DFT results

When hexagonal GaN [P6_3/mmc, hexagonal] is calculated with LDA, the total energy per atom referenced to the wurtzite (B4) structure is 582.1 meV atom⁻¹.
We ran LDA on cubic AlN [Pa-3, cubic] and found that its total energy per atom referenced to the wurtzite (B4) structure is 406.5 meV atom⁻¹.
When rock salt ZnO is calculated with r2SCAN+D3(BJ) (remark: doubtful: it includes the strain energy of another functional's geometry), the total energy per atom referenced to the wurtzite (B4) structure is 92.57 meV atom⁻¹.
We ran PBEsol+D3(BJ) on rock salt CdS [Fm-3m, cubic] (remark: doubtful: it includes the strain energy of another functional's geometry) and found that its total energy per atom referenced to the wurtzite (B4) structure is -0.55 meV atom⁻¹.
We ran PET-OMat-S (machine-learned potential) on rock salt AlP [Fm-3m, cubic] and found that its total energy per atom referenced to the wurtzite (B4) structure is 281.4 meV atom⁻¹.
When BN [F-43m] is calculated with GFN1-xTB (tight binding), the total energy per atom referenced to the wurtzite (B4) structure is -23.74 meV atom⁻¹.